{"compound": "AlN (aluminum nitride)", "space_group": "P63mc", "system": "WZ, [10-10] compression, other σij = 0", "method": "DFT (r2SCAN)", "transverse strain perpendicular to the loading direction and to [-12-10] at 12% compressive strain [%]": 0.7, "transverse strain perpendicular to the loading direction and to [-12-10] at 14% compressive strain [%]": 0.2, "transverse strain perpendicular to the loading direction and to [-12-10] at 15% compressive strain [%]": -0.1, "transverse strain perpendicular to the loading direction and to [-12-10] at 16% compressive strain [%]": -0.6}
{"compound": "GaAs", "space_group": "F-43m", "system": "ordered alloy with C on 1 of 8 Ga sites, neutral Ga7CAs8 cell of symmetry F-43m, in tension along [111], other stresses relaxed", "method": "DFT (r2SCAN)", "remark": "the structure may change to another form before the highest stress; run without spin, though a magnetic state lies lower at the highest stress", "transverse strain ε⊥ orthogonal to [1-10] and the load under an applied tensile strain of 11.6% [%]": -1.6, "transverse strain ε⊥ orthogonal to [1-10] and the load under an applied tensile strain of 11.9% [%]": -1.7, "transverse strain ε⊥ orthogonal to [1-10] and the load under an applied tensile strain of 12.5% [%]": -1.6, "transverse strain ε⊥ orthogonal to [1-10] and the load under an applied tensile strain of 15% [%]": -1.7, "transverse strain ε⊥ orthogonal to [1-10] and the load under an applied tensile strain of 17.5% [%]": -1.7, "transverse strain ε⊥ orthogonal to [1-10] and the load under an applied tensile strain of 20% [%]": -1.8}
{"compound": "GaN", "space_group": "P63mc", "system": "ordered alloy with Sc on 1 of 2 Ga sites, wurtzite structure, neutral GaScN2 cell of symmetry P3m1, Sc fills whole (0001) planes, in tension along [0001], other stresses relaxed", "method": "DFT (r2SCAN)", "transverse strain ε⊥ orthogonal to [2-1-10] and the load under an applied tensile strain of 1% [%]": -0.3, "transverse strain ε⊥ orthogonal to [2-1-10] and the load under an applied tensile strain of 2.5% [%]": -0.7, "transverse strain ε⊥ orthogonal to [2-1-10] and the load under an applied tensile strain of 5% [%]": -1.4, "transverse strain ε⊥ orthogonal to [2-1-10] and the load under an applied tensile strain of 7.5% [%]": -2.0, "transverse strain ε⊥ orthogonal to [2-1-10] and the load under an applied tensile strain of 10% [%]": -2.4, "transverse strain ε⊥ orthogonal to [2-1-10] and the load under an applied tensile strain of 12.5% [%]": -2.8}
{"compound": "Si (silicon)", "space_group": "Fd-3m", "system": "ordered substitutional alloy with Sn occupying 1/8 of the Si sites, P-43m Si7Sn cell, zero net charge, [111] tensile loading, transverse and shear stresses relaxed", "method": "DFT (r2SCAN)", "transverse strain along [1-10] at 15% tensile strain [%]": -1.7, "transverse strain along [1-10] at 17.5% tensile strain [%]": -1.8, "transverse strain along [1-10] at 20% tensile strain [%]": -1.9, "transverse strain along [1-10] at 22.5% tensile strain [%]": -2.1}